Crystal & Symmetry & System & Theory & Remark & Change in the rigid work of separation per W atom (from the pure crystal's) [eV] & Peak traction (in rigid separation, estimated at r2SCAN's peak opening) [GPa] & Relative change in the peak traction (from the pure crystal's, estimated at r2SCAN's peak opening) [%] \\
\hline
ruthenium & P6$_3$/mmc & decohesion at a (0001) layer of tungsten atoms substituting for ruthenium, W areal density 3.95 nm⁻², i.e. 1 per 4 in-plane primitive cells, uncharged cell, interlayer spacing 2.13 Å at the cut & PBEsol on rescaled r2SCAN geometries & not checked against measurements & 0.16 & 42.9 & 1.9 \\